Calculated properties

Task: estimate the ωB97X-D3(BJ) result for the homogeneous gas-phase protolytic reaction between SnCl₂I₂ and HI producing SnClI₃ and HCl.
Answer: ΔS‡ (298 K, 1 bar, singlet path, vs. separated reactants) -151.2 J/(mol K) and ΔZPE‡ (singlet, relative to separated reactants) -2.6 kJ mol⁻¹

Task: estimate the DD-PBE0 on HSE06 geometries result for the vacancy-strontium pair (V(O)–Sr(La)) in hexagonal La₂O₃ (charge 0, spin 1/2, on the O site with 6 La at a mean 2.73 Å, about Cs symmetry, nucleus: Sr with 6 O at 2.38 to 2.87 Å, part of the defect, 5.65 Å from the atom with the most spin) (remark: the isotropic part lacks core polarization).
Answer: a_iso(⁸⁷Sr) -20.6 MHz and ⁸⁷Sr anisotropic hyperfine coupling b (A∥ = a + 2b) -2.96 MHz

Task: estimate the DD-PBE0 on HSE06 geometries result for the aluminum-aluminum pair (Al(Si)–Al(Si)) in zircon-type O₄SiZr (charge -1, spin 1/2, about Cs symmetry, nucleus: Al with 4 O at 1.70 to 1.81 Å, part of the defect, 1.81 Å from the atom with the most spin) (remark: this charge is never the stable one; the sign means little, as η is near 1).
Answer: quadrupole coupling constant CQ(²⁷Al) 13.3 MHz

Task: estimate the r²SCAN+rVV10 result for the band of the Si-O stretch of O bonded to Ga and Si (one mode per cell) at the reacting site after the step O-H* + Si(OEt)4 → O-Si(OEt)3* + EtOH on amorphous InGaZnO₄ slab bearing 6.9 OH per square nanometer of surface (1.2 nm² cell) (remark: one small patch, and a learned potential made the glass; the product may have lower forms).
Answer: mean bond length ⟨r⟩ of the stretching bonds 1.601 Å, Cartesian interatomic force constant along the bond 30.0 eV/Å² and assigned motion's contribution to the vibrational band 78 %

Task: estimate the HSE06 result for B on N's site next to C on N's site in h-BN in P63/mmc (at the measured lattice, charge 0, spin 1/2, about C1 symmetry, nucleus: B with 1 N at 1.38 Å, 1 C at 1.50 Å and 1 B at 1.59 Å, 1.59 Å from the atom with the most spin) (remark: in a test radical the isotropic part was over 25% off the all-electron value).
Answer: smallest-magnitude principal value of the ¹¹B hyperfine tensor 4.75 MHz, principal ¹¹B hyperfine coupling constant with the second-largest absolute value 10.3 MHz, ¹¹B principal hyperfine component Azz (largest in magnitude) 39.6 MHz and core contribution to A_iso(¹¹B) -11.6 MHz

Task: estimate the PBEsol result for the band of the antisymmetric deformation of GeH3 bonded to Si (4 modes per cell) at the reacting site after the step Ge2H6(g) → GeH3* + GeH3* (at two neighbouring top atoms (bare Si and bare Si)) on otherwise H-terminated Si(111) (1.2 nm² cell) (remark: the product may have lower forms).
Answer: harmonic band position averaged over modes with intensities as weights 838 cm^-1

Task: estimate the CCSD(T)//ωB97X-D3(BJ) result for the gas-phase DI channel e⁻ + MoFCl₅ → 2e⁻ + MoFCl₄⁺ + Cl (remark: not checked against measurements; some of this molecule's thresholds have a large triples correction).
Answer: thermodynamic energy threshold E_thr at 0 K 10.60 eV

Task: estimate the r²SCAN on r²SCAN+rVV10 geometries result for a surface Al atom (bonded to 6 Ni and 2 Al, and to O of the adsorbate; 0.2 Å above the adsorbate-free surface's top heavy atom) beside intact adsorbed WOCl4 on clean NiAl(110) (coverage 1.08 per nm²) (remark: partly dissociated, with a bond stretched by over 18%).
Answer: Al Bader charge (ground state) 1.83 e and final-state Bader charge of Al, including the core-hole charge 0.47 e

Task: estimate the r²SCAN+rVV10 result for the reaction Si-CH3 + CH3OH → Si-OCH3 + CH4 of one molecule with one Si-CH3 bond in organosilicate glass (SiCOH) with one methyl group to three Si (modelled as Si30C10O55H30) (at one 1.84 Å bond picked for a low transition state, with the attacked Si bonded to 3 O and 1 C, and the leaving C to 3 H and 1 Si at angles of 110°, 111° and 112° to the bond) (remark: barely checked against measurements; the glass is a bond-switching model; probably about 0.2 eV too low, to judge by coupled cluster on molecules).
Answer: ΔE‡ (relative to the separated gas molecule and glass) 1.23 eV and activation energy relative to the molecule's lowest-energy state next to the bond 1.78 eV

Q: What does transition-state theory on r²SCAN+rVV10 give for the reaction Si-O + CH3OH → Si-OCH3 + H-O of one molecule with one Si-O bond in amorphous Si-O-C network in which 9% of the atoms are C and none are H (model stoichiometry Si₄₂C₁₀O₆₄) (at one 1.68 Å bond picked for a low product, with the attacked Si bonded to 3 O and 1 C, and the leaving O to 2 Si at an angle of 125° to the bond) (remark: not checked against measurements; the glass is a bond-switching model; may be several orders of magnitude too high; no tunnelling or back reaction)?
A: The log₁₀ k (k in s⁻¹, from the reactant complex, 25 °C) is 8.8 and the base-10 logarithm of the per-bond reaction rate in s⁻¹ under equilibrium with the gas phase (p = 1 bar, T = 25 °C) is 8.8.

Task: estimate the r²SCAN ΔSCF result for a W atom (bonded to 1 H at 1.79 Å, 1 O at 2.27 Å and 7 W at 2.64 to 3.28 Å; bonded to the added H; in the electrode's outer plane that the polarization points towards) at interstitial H (1.4 Å outside the electrode's outer plane that the polarization points towards) in a stack of orthorhombic-phase Hf₀.₅Zr₀.₅O₂ layer contacted on both sides by tungsten (001) (remark: atoms' shifts narrowly missed their lab check; one small model of the interface).
Answer: W 4f7/2 BE (vs. EF, calibrated to one measured line) 30.79 eV and shift in the tungsten 4f binding energy from its average in the interior of the electrode in the structure without the defect -0.17 eV

Task: estimate the r2SCAN result for a Ga atom (bonded to 4 O; 3.30 Å from the defect) at interstitial H (charge +1; as a hydroxyl; nearest metals Zn at 2.3 Å, Ga at 2.4 Å, Zn at 2.8 Å, Ga at 3.0 Å and Ga at 3.1 Å) in amorphous gallium zinc oxide with an atomic Ga:Zn ratio of 2:1 (remark: such values missed their lab check; a learned potential made the glass; the sign means little, as η is near 1).
Answer: gallium-71 quadrupolar coupling C_Q 9.8 MHz and quadrupolar asymmetry parameter ηQ 0.93

Task: estimate the PBEsol ΔSCF on r²SCAN+rVV10 geometries result for a surface O atom (bonded to H and Hf, and to Hf of the adsorbate; accepting an H bond from O; 2.1 Å below the adsorbate-free surface's top heavy atom) beside the adsorbed product of the step O-Hf(NMe2)3* + H2O → O-Hf(NMe2)2(OH)* + HNMe2 (earlier: Hf(NMe2)4 binds at O-H and loses NMe2 as HNMe2) on amorphous HfO₂ bearing 6.7 OH groups per square nanometer (coverage 0.84 per nm²) (remark: its lab check passed, but had no case like this; one small patch, and a learned potential made the glass; the product may have lower forms).
Answer: O 1s BE (vs. E_vac of the adsorbate-free surface, one-point calibration to experiment) 536.19 eV and O 1s chemical shift referenced to the substrate's own O 1s line 1.68 eV

Q: What does binary-encounter-Bethe (BEB) theory on Hartree-Fock orbitals with an ωB97M-V threshold give for gaseous WH (name: tungsten monohydride) (remark: not checked against measurements; its ionization threshold is unsure)?
A: The electron-impact total ionization cross section (TICS) at 8 eV is 0.0126 Å², the electron-impact total ionization cross section (TICS) at 10 eV is 0.766 Å², the electron-impact total ionization cross section (TICS) at 12 eV is 1.78 Å² and the electron-impact total ionization cross section (TICS) at 15 eV is 3.30 Å².

Task: estimate the r²SCAN with half a core hole result for an O atom (neighbours Zn at 1.92 Å (which has 4 O), In at 2.04 Å (5 O), In at 2.07 Å (6 O), Ga at 2.33 Å (5 O)) in non-crystalline In–Ga–Zn oxide with [In]:[Ga]:[Zn] = 2:1:1 (defect-free, quenched sample 6, 1 eV broadening, energy scale calibrated to ZnO's measured peak) (remark: such values missed their lab check; a learned potential made the glass).
Answer: rising-edge energy at 0.25 Mb in the O K-edge absorption spectrum 531.98 eV, absorption-weighted mean photon energy ⟨E⟩ at the O K edge from 528 to 548 eV 539.00 eV, energy position of peak 1 of 4 in the O K-edge X-ray absorption near-edge structure 533.6 eV, photon energy of O K-edge absorption peak 2 of 4 535.2 eV, energy of the 3rd of 4 absorption maxima at the oxygen K edge 539.7 eV and O K-edge XAS peak position (4th of 4 peaks) 546.4 eV

Task: estimate the LAK on r²SCAN geometries result for an O atom (bonded to 1 Ga and 3 Zn; 3.45 Å from the defect) at interstitial H (charge -1; as H on metal; nearest metals Zn at 1.6 Å, Zn at 1.6 Å, Ga at 3.0 Å, Zn at 3.5 Å and Zn at 3.6 Å) in amorphous gallium zinc oxide with an atomic Ga:Zn ratio of 1:2 (remark: such values missed their lab check; a learned potential made the glass; usually not the lowest form at this charge; includes a lasting rearrangement of the glass).
Answer: ¹⁷O quadrupole coupling constant (C_Q) -2.35 MHz

Task: estimate the PBEsol on rescaled r²SCAN geometries result for a free-standing 0.65 nm thick (0001) film of Os in P63/mmc (3 atomic layers, with 7.7 O atoms/nm² adsorbed in an ordered layer on the top face) (remark: not checked against measurements).
Answer: energy of adsorption per oxygen atom from 1/2 O₂, negative when bound, neglecting zero-point vibrations -2.56 eV

Task: estimate the r2SCAN result for V_Si + 2 H near the SiO₂/Si₀.₇₅Ge₀.₂₅(001) interface, Si₀.₇₅Ge₀.₂₅ strained to the Si lattice (0.9 Å into the Si0.75Ge0.25 from interface 1) (remark: one site in one model; the defect moves or rebonds away from this site; includes a wider rearrangement of the stack; not checked against measurements).
Answer: ΔE(passivation) with H₂ molecules as the source or sink of atoms, for εF at midgap in Si₀.₇₅Ge₀.₂₅ (negative values exothermic) -0.96 eV

Task: estimate the PBEsol result for a single Co adatom on W-substituted Cu(111) (W in 1/4 of the top layer) (remark: the adatom is metastable, as it's lower once it enters or rearranges the surface; functionals disagree on its spin; the added element's arrangement is assumed).
Answer: shortest adatom–W bond length at the global-minimum site 2.12 Å, height h at the preferred adsorption site, above the top atom of the clean surface 1.68 Å, Bader charge in the most favourable adsorption site -0.04 e and magnitude of the Hirshfeld atomic spin population N↑ − N↓ of the adatom at the minimum-energy site 0.55 μB

Q: What does r²SCAN+rVV10 give for polar orthorhombic (Pca21) Hf0.5Zr0.5O2 with Ag on 6.25% of the cation sites and compensating vacancies on 4.69% of the O sites (stress-free, one quasi-random Hf15Zr15Ag2O61 cell)?
A: The effective CN of O is 3.3 and the average first-shell bond length of O is 2.130 Å.

Task: estimate the r²SCAN+rVV10 result for the etch step CF3I(g) → CF3 (on 1 O) + I (on 1 Ge) (CF3I breaking its C-I bond) on clean rutile GeO₂(110) surface (1.07 nm² cell) (remark: sensitive to the slab's thickness; charges from the smooth valence density).
Answer: atoms-in-molecules charge on the reacting germanium atom in the transition structure 2.33 e, atoms-in-molecules charge on the reacting oxygen atom in the transition structure -1.18 e, atoms-in-molecules charge on the reacting carbon atom in the transition structure 2.32 e and atoms-in-molecules charge on the reacting iodine atom in the transition structure -0.20 e

Task: estimate the r2SCAN result for hexagonal titanium boride TiB₂ in P6/mmm, hexagonal (AlB2-type structure, in tension along [0001], other stresses relaxed) (remark: past the first instability in r2SCAN).
Answer: energy relative to the unstrained structure at 27.5% tensile strain 574.9 meV/atom, energy relative to the unstrained structure at 30% tensile strain 655.0 meV/atom, energy relative to the unstrained structure at 32.5% tensile strain 736.0 meV/atom, energy relative to the unstrained structure at 35% tensile strain 816.9 meV/atom, energy relative to the unstrained structure at 37.5% tensile strain 896.9 meV/atom and energy relative to the unstrained structure at 40% tensile strain 975.3 meV/atom

Q: What does HISS give for the hydrogen-vacancy pair (Hᵢ–V(O)) in ordered Hf₀.₅Zr₀.₅O₂ in Pc, monoclinic (on the O site with 2 Hf + 1 Zr neighbours at a mean 2.11 Å, net spin 0 μB at charge +3 and 1 μB at charge +2) (remark: one charge is never the lowest (negative U); the pair isn't bound at some charges; the host also self-traps holes; such values missed their lab check)?
A: The photon energy of vertical emission on hole capture at charge +2, if radiative is 3.06 eV and the optical ionization energy (vertical) for hole detrapping from charge +3 is 5.63 eV.

Q: What does optB88-vdW//rev-vdW-DF2 give for PF₃-precovered Ru(0001) (2.9 PF₃ per nm²) with adsorbed N₂ (1.02 nm² cell) (remark: the same calculation in rev-vdW-DF2 missed its lab check on clean surfaces)?
A: The energy of adsorption (negative = exothermic) is -0.78 eV and the change in adsorption energy relative to the clean surface (positive = weaker binding) is -0.05 eV.